DFT results

Q: What does PBEsol give for the (100) surface plane of tetragonal ordered Mg0.2Cd0.8Se in I-4 (14.4 Å slab)?
A: The electron affinity is 4.92 eV.

Task: estimate the PBEsol+D3(BJ) result for the (001) surface plane of orthorhombic strontium orthosilicate in Fddd (12.9 Å slab).
Answer: electron affinity 1.96 eV

Task: estimate the HISS result for the (010) surface plane of monoclinic Cs2WO2F4 in C2/m (12.3 Å slab).
Answer: electron affinity 2.51 eV

Task: estimate the r2SCAN result for an atomically thin sheet of ZrSeTe.
Answer: electron affinity 4.86 eV

Q: What does r2SCAN give for the (100) surface plane of orthorhombic HgP2 in Pna2_1 (9.8 Å slab)?
A: The electron affinity is 3.56 eV.

Q: What does r2SCAN+rVV10 give for the (11-20) surface plane of trigonal CsMnInCl6 in P312 (9.8 Å slab)?
A: The electron affinity is 3.73 eV.

Q: What does LDA give for the (001) surface plane of orthorhombic CsAgCl2 (11.1 Å slab)?
A: The electron affinity is 3.22 eV.

Q: What does vdW-DF2 give for a sheet of Tl2ReBr6 in C2/m (2 layers) (remark: not the ground state)?
A: The electron affinity is 5.30 eV.

Q: What does HSE06 give for the (0001) surface plane of hexagonal RbMo3Se3 in P6_3/m (8.9 Å slab)?
A: The electron affinity is 4.03 eV.

Task: estimate the r2SCAN+rVV10 result for the (100) surface plane of orthorhombic Na2PtSe2 in Cmc2_1 (7.4 Å slab).
Answer: electron affinity 3.35 eV

Q: What does PBEsol+D3(BJ) give for the (010) surface plane of monoclinic SrBiO2Br in P2_1/m (6.4 Å slab) (remark: doubtful: the cell's symmetry or starting geometry may have kept it from a lower structure)?
A: The electron affinity is 2.07 eV.

Q: What does r2SCAN+D3(BJ)-ATM give for a neutral O vacancy (next to 2 Pt and 1 Sn) in a sheet of SnPtO4 (cell size N_atoms = 36) (remark: doubtful)?
A: The electron affinity is 5.90 eV.